DFT results

- tungsten (W) in No. 229, substitutional Ir on the W site at the 1/2⟨111⟩ 71° mixed dislocation, Burgers vector 1/2⟨111⟩, line along ⟨111⟩, glide plane (110), one defect per 8.2 Å of line: DFT (PBEsol) bulk value of the shortest Ir bond length 2.75 Å, q_Löwdin(Ir), bulk 0.31 e
- tantalum metal (Ta) in No. 229, Ir_Ta at the 1/2⟨111⟩ screw dislocation, Burgers vector 1/2⟨111⟩, line along ⟨111⟩, one defect per 8.5 Å of line: DFT (PBEsol) Ir nearest-neighbour distance at the dislocation core 2.75 Å, Löwdin charge on Ir at the dislocation core 0.34 e, distance of the lowest-energy site from the dislocation core centre 5.8 Å, excess Voronoi volume of its most stable site in the clean dislocation core -0.3 %